Sn4SeS3 (space group Pm) was studied in r²SCAN, where its Kurtz–Perry effective second-harmonic generation coefficient d_KP equals 11.5 pm/V, its largest nonlinear optical coefficient d with fundamental and second harmonic polarised in the same direction equals 17.5 pm/V and its Miller coefficient equals 0.006 pm/V.

NaAgO (space group I4/mmm) (at T = 300 K) was studied in r²SCAN, where its size of cubic forces relative to harmonic forces in per cent for classical thermal motion equals 23, its percentage contribution of four-phonon processes to the scattering of heat-carrying phonons equals 16 and its tunnelling contribution as a percentage of thermal conductivity equals 4.

AgScS2 (space group P-3m1) was studied in r²SCAN, where its vibrational frequency with the highest IR intensity equals 219 cm^-1, its IR intensity of the most intense mode equals 1859 km/mol, its ΣI_IR equals 2480 km/mol and its highest polar LO phonon frequency equals 376 cm^-1.

Within r²SCAN, LaCuO3 (space group R-3c) (at T = 300 K) is found to have a size of cubic forces relative to harmonic forces in per cent for classical thermal motion of 16, a percentage contribution of four-phonon processes to the scattering of heat-carrying phonons of 14 and a tunnelling contribution as a percentage of thermal conductivity of 12.

Li2O2 (space group C2/m) was studied in r²SCAN, where its vibrational frequency with the highest IR intensity equals 474 cm^-1, its IR intensity of the most intense mode equals 454 km/mol, its ΣI_IR equals 1218 km/mol and its highest polar LO phonon frequency equals 707 cm^-1.

Electrons in KLi3PbO4 (space group P-1) was studied in HSE06 + spin-orbit coupling, where its Seebeck coefficient α for a doping density of 1e+18/cm³ at 600 K equals -502 uV/K, its Seebeck coefficient α for a doping density of 1e+19/cm³ at 600 K equals -306 uV/K and its Seebeck coefficient α for a doping density of 1e+20/cm³ at 600 K equals -131 uV/K.

wurtzite InSb (at T = 600 K) was studied in r²SCAN+rVV10, where its size of cubic forces relative to harmonic forces in per cent for classical thermal motion equals 27, its percentage contribution of four-phonon processes to the scattering of heat-carrying phonons equals 37 and its tunnelling contribution as a percentage of thermal conductivity equals 1.

P-type carriers in Mg6Se5S (space group C2/m) was studied in HSE06 + spin-orbit coupling, where its Seebeck coefficient α for a doping density of 1e+18/cm³ at 600 K equals 668 uV/K, its Seebeck coefficient α for a doping density of 1e+19/cm³ at 600 K equals 470 uV/K, its Seebeck coefficient α for a doping density of 1e+20/cm³ at 600 K equals 279 uV/K and its Seebeck coefficient α for a doping density of 1e+21/cm³ at 600 K equals 118 uV/K.

Sr2AuP (space group P21/m) was studied in r²SCAN+rVV10, where its constant-volume specific heat capacity at 298 K equals 0.240 J/(g K).

HgAsP (space group R3m) was studied in r²SCAN and r²SCAN+rVV10, where its high-frequency dielectric constant equals 13.4, its ionic dielectric constant ε_ion equals 0.39, its n equals 3.65, its birefringence magnitude equals 0.592, its reflectance in the transparent region below the gap equals 0.325 and its optical polarizability equals 14.2 Å³ per formula unit.

Within r²SCAN+rVV10, SrMg2BiSb (space group P3m1) (at T = 600 K) is found to have an intragrain lattice thermal conductivity along a for a grain size of 100 nm of 1.9 W m⁻¹ K⁻¹, a single-grain lattice thermal conductivity κ_l (b axis, 100 nm grain) of 1.9 W m⁻¹ K⁻¹ and a κ_L along c in a single 100 nm grain of 1.4 W m⁻¹ K⁻¹.

Ba2YScS5 (space group Cmc21) (at T = 600 K) was studied in r²SCAN+rVV10, where its median phonon group velocity (heat-carrying modes, κ_max direction) equals 1.8 km/s and its median lifetime of phonons carrying heat along the best-conducting direction equals 4.0 ps.

Within HSE06 + spin-orbit coupling, p-type carriers in Tl3ScF6 (space group Fm-3m) is found to have a Seebeck coefficient α for a doping density of 1e+18/cm³ at 900 K of 784 uV/K, a Seebeck coefficient α for a doping density of 1e+19/cm³ at 900 K of 585 uV/K, a Seebeck coefficient α for a doping density of 1e+20/cm³ at 900 K of 387 uV/K and a Seebeck coefficient α for a doping density of 1e+21/cm³ at 900 K of 187 uV/K.

CoC4N2H4Cl2 (space group Cmmm) was studied in r²SCAN+rVV10 (remark: has imaginary modes; without LO-TO splitting), where its highest optical phonon frequency at Γ equals 3244 cm^-1.

Within r²SCAN+rVV10, perovskite BaZrS3 (space group Pnma) is found to have a vibrational free energy F_vib at T = 50 K of 32 meV atom⁻¹, a vibrational free energy F_vib at T = 100 K of 27 meV atom⁻¹, a vibrational free energy F_vib at T = 200 K of 7 meV atom⁻¹, a vibrational free energy F_vib at T = 298 K of -24 meV atom⁻¹, a vibrational free energy F_vib at T = 600 K of -160 meV atom⁻¹ and a vibrational free energy F_vib at T = 1000 K of -401 meV atom⁻¹.

Within r²SCAN, CaZrSi2O7 (space group C2) (at T = 300 K) is found to have an intragrain lattice thermal conductivity along a for a grain size of 100 nm of 2.8 W m⁻¹ K⁻¹, a single-grain lattice thermal conductivity κ_l (b axis, 100 nm grain) of 2.1 W m⁻¹ K⁻¹ and a κ_L along c in a single 100 nm grain of 3.2 W m⁻¹ K⁻¹.

Within r²SCAN+rVV10 and r²SCAN, Sr3TeS2 (space group P-3m1) is found to have a ⟨ħω_LO⟩ of 30 meV.

Cu2ZnGeTe4 (space group I-42m) was studied in r²SCAN+rVV10, where its sum of the elastic compliance constants s11 and s12 at 0 K equals 14.5 1/TPa, its s13(0 K) equals -8.49 1/TPa and its s33(0 K) equals 22.9 1/TPa.

Cu3NbTe2Se2 (space group Cmm2) (at T = 300 K) was studied in r²SCAN+rVV10, where its phonon frequency at 50% of cumulative κ_lat (grain size 100 nm) equals 45 cm^-1 and its phonon frequency at 90% of cumulative κ_lat (grain size 100 nm) equals 80 cm^-1.

Within HSE06 + spin-orbit coupling, Ti2ReB2 (space group P4/mbm) is found to have an intrinsic thermopower at room temperature of 7 uV/K, an intrinsic thermopower at 600 K of 12 uV/K and an intrinsic thermopower at 900 K of 16 uV/K.

P-type carriers in Sr8PtSi2O14 (space group C2) was studied in HSE06 + spin-orbit coupling (remark: The holes are so heavy that they may hop rather than move in bands, which the calculation assumes), where its maximum PF/τ at room temperature equals 4.1 ×10¹⁰ W/(m K² s), its maximum PF/τ at 600 K equals 3.2 ×10¹⁰ W/(m K² s) and its maximum PF/τ at 900 K equals 2.4 ×10¹⁰ W/(m K² s).

W2SeS3 (space group P-6m2) (at 300 K) was studied in r²SCAN+rVV10, where its phonon thermal conductivity equals 100 W m⁻¹ K⁻¹, its κ_lat without phonon-isotope scattering equals 130 W m⁻¹ K⁻¹, its lattice contribution to the thermal conductivity with 100 nm grains equals 27 W m⁻¹ K⁻¹, its lattice thermal diffusivity α_L equals 53 mm²/s, its C_V per unit volume equals 1.92 MJ/(m³ K) and its heat-capacity-weighted anharmonic phonon linewidth as a percentage of frequency equals 0.15.

P-type carriers in baylissite (K2Mg(CO3)2·4H2O) was studied in HSE06 + spin-orbit coupling (remark: The holes are so heavy that they may hop rather than move in bands, which the calculation assumes), where its Seebeck coefficient α for a doping density of 1e+18/cm³ at 600 K equals 856 uV/K, its Seebeck coefficient α for a doping density of 1e+19/cm³ at 600 K equals 657 uV/K, its Seebeck coefficient α for a doping density of 1e+20/cm³ at 600 K equals 459 uV/K and its Seebeck coefficient α for a doping density of 1e+21/cm³ at 600 K equals 257 uV/K.

P-type carriers in ordered Mg0.25Hg0.25Zn0.5S (space group I-42m) was studied in HSE06 + spin-orbit coupling, where its Seebeck coefficient α for a doping density of 1e+18/cm³ at room temperature equals 579 uV/K, its Seebeck coefficient α for a doping density of 1e+19/cm³ at room temperature equals 383 uV/K, its Seebeck coefficient α for a doping density of 1e+20/cm³ at room temperature equals 202 uV/K and its Seebeck coefficient α for a doping density of 1e+21/cm³ at room temperature equals 78 uV/K.